Calculated properties

r2SCAN gives tetragonal YRu2Ga2B (P4/mmm) an E_form of -0.66 eV/atom. r2SCAN predicts that monoclinic Ti4Zn2In3 (C2/m) has an average Bader volume of Ti of 13.7 Å^3, an average Bader volume of Zn of 19.0 Å^3 and an average Bader volume of In of 23.4 Å^3.